Q: What does r2SCAN meta-GGA give for Ni13Co3 (space group #38)?
A: The mean atoms-in-molecules (AIM) charge on Co is 0.18 e and the mean atoms-in-molecules (AIM) charge on Ni is -0.04 e.

Q: What does r2SCAN meta-GGA give for Rh2PdSn4 (space group R-3m)?
A: The per-atom electron population of the occupied Rh(4d) states is 8.5, the band center ε_4d − E_F of occupied Rh states is -2.54 eV, the per-atom electron population of the occupied Pd(4d) states is 9.3, the band center ε_4d − E_F of occupied Pd states is -3.31 eV, the per-atom electron population of the occupied Sn(5s) states is 1.4 and the band center ε_5s − E_F of occupied Sn states is -7.51 eV.

Task: estimate the r2SCAN meta-GGA result for In3Cu3Mg2 (space group #193).
Answer: ω_p 6.35 eV, rms electron group velocity at E_F 9.96 ×10⁵ m/s, ρλ 12.8 ×10⁻¹⁶ Ω m², ħω_p,min 5.98 eV, max. plasma freq. 7.04 eV and resistivity scaling figure of merit ρλ for the best axis 11.1 ×10⁻¹⁶ Ω m²

Task: estimate the r2SCAN meta-GGA result for ordered Mg3Ga0.5Al0.5 (space group #38).
Answer: CIE 1976 lightness 95, a* 0.00, CIELAB b* 0.00 and C* 0.00

Q: What does r2SCAN meta-GGA give for Hf4ZrMo (space group C2/m)?
A: The worst-axis ρ_0λ is 18.2 ×10⁻¹⁶ Ω m².

Q: What does r2SCAN+rVV10 give for VTiSe4 (space group #12)?
A: The magnetisation μ_0M is 0.11 T and the spin polarization ratio at the Fermi level is 56 %.

Q: What does r2SCAN shifted to the HSE06 gap give for Cu2ZrTeSeS (space group C2/m)?
A: The calculated absorption onset energy minus bandgap is 0.25 eV, the E_onset (direct absorption, α = 10/μm) is 1.82 eV, the α_direct at λ = 589 nm is 18 per μm and the ideal PCE at 0.5 μm absorber thickness (direct transitions only) is 20.7 %.

Q: What does r2SCAN+rVV10 give for TaC10N2H10Cl4 (space group #12)?
A: The mean Bader atomic volume of nitrogen is 12.4 Å³, the mean Bader atomic volume of hydrogen is 6.0 Å³, the mean Bader atomic volume of tantalum is 11.6 Å³, the mean Bader atomic volume of carbon is 10.5 Å³ and the mean Bader atomic volume of chlorine is 30.7 Å³.

Q: What does r2SCAN meta-GGA give for Nb2CoNi3 (space group P63/mmc)?
A: The V/N is 13 Å3/atom.

Task: estimate the r2SCAN+rVV10 result for alpha-CsPbI3 (space group Pm-3m).
Answer: C11 44.7 GPa, C12 4.9 GPa and C44 4.5 GPa

Q: What does r2SCAN meta-GGA give for AuRuSc2 (space group #225)?
A: The reflectance at a wavelength of 450 nm is 41 %, the reflectance at a wavelength of 550 nm is 41 %, the reflectance at a wavelength of 633 nm is 47 % and the reflectance at a wavelength of 650 nm is 49 %.

Task: estimate the r2SCAN+rVV10 result for GeAsTe3 (space group #162).
Answer: calculated direct band gap 0.55 eV and calculated fundamental gap including spin–orbit effects 0.33 eV